First-principles data

Task: estimate the TASK on r2SCAN geometries result for Si3Ge (P-4m2) with Tl on 3.12% of the Ge sites (3.8×10²⁰ cm⁻³) (ordered alloy, periodic array of neutral dopants, at the undoped r2SCAN lattice, no spin-orbit coupling) (remark: the same calculation in HSE06 missed its lab check).
Answer: c-axis optical mass m*_opt (undoped host, rigid bands, same hole concentration) 0.293 m_e and optical mass for E ⊥ c in the rigid-band model of the undoped crystal at matched hole density 0.296 m_e

Task: estimate the LAK on r2SCAN geometries result for Hf_Zn-doped Zn2SnO4 (P4122) at 3.12% Zn-site occupancy, 7.7×10²⁰ cm⁻³ (periodic array of neutral dopants, site beside 6 O, at the undoped r2SCAN lattice, no spin-orbit coupling) (remark: the same calculation in HSE06 missed its lab check).
Answer: optical effective mass along the c axis (undoped host, rigid bands, same electron concentration) 0.460 m_e and in-plane (⊥ c) electron optical mass for the rigid-band host at equal carrier concentration 0.470 m_e

Task: estimate the r2SCAN result for the P-4m2 phase of Si3Ge with boron substituted for 0.521% of its silicon atoms (1.9×10²⁰ dopants per cm³) (ordered alloy, periodic array of neutral dopants, site beside 4 Si, at the undoped r2SCAN lattice, site symmetry -42m, no spin-orbit coupling) (remark: the same calculation in HSE06 missed its lab check; another form is close in energy, and other methods may prefer it).
Answer: c-axis optical mass m*_opt (undoped host, rigid bands, same hole concentration) 0.312 m_e and optical mass for E ⊥ c in the rigid-band model of the undoped crystal at matched hole density 0.317 m_e

Q: What does r2SCAN give for Zr-substituted R3m InGaZnO4 (In-site fraction 4%, dopant density 4.9×10²⁰ cm⁻³) (crystal with Ga and Zn in separate layers, periodic array of neutral dopants, at the undoped r2SCAN lattice, no spin-orbit coupling) (remark: the same calculation in HSE06 missed its lab check)?
A: The optical effective mass along the c axis (undoped host, rigid bands, same electron concentration) is 0.355 m_e and the in-plane (⊥ c) electron optical mass for the rigid-band host at equal carrier concentration is 0.354 m_e.

Q: What does r2SCAN give for Ga-doped wurtzite CdSe (P6₃mc) with 6.25% of the Cd sites replaced by Ga (1.1×10²¹ cm⁻³) (periodic array of neutral dopants, at the undoped r2SCAN+rVV10 lattice, no spin-orbit coupling) (remark: the same calculation in HSE06 missed its lab check)?
A: The optical effective mass along the c axis (undoped host, rigid bands, same electron concentration) is 0.449 m_e and the in-plane (⊥ c) electron optical mass for the rigid-band host at equal carrier concentration is 0.481 m_e.

Task: estimate the TASK on r2SCAN geometries result for the P-4m2 phase of InAlP2 with silicon substituted for 6.25% of its indium atoms (6.8×10²⁰ dopants per cm³) (ordered alloy, periodic array of neutral dopants, at the undoped r2SCAN lattice, no spin-orbit coupling) (remark: the same calculation in HSE06 missed its lab check).
Answer: optical effective mass along the c axis (undoped host, rigid bands, same electron concentration) 0.373 m_e and in-plane (⊥ c) electron optical mass for the rigid-band host at equal carrier concentration 0.539 m_e